First-principles data

## Rh2BaB2 in I4/mmm
RPBE results
remark: doubtful: it includes the strain energy of another functional's geometry
E_f: -0.51 eV/atom

## WMo in Cmmm
PBE results
E_f: 0.00 eV/atom

## TaHf2C3 in P-3m1
PBEsol results
E_f: -0.95 eV/atom

## NbReS2Se2 in P3m1
r²SCAN results
remark: doubtful: it includes the strain energy of another functional's geometry
E_f: -0.66 eV/atom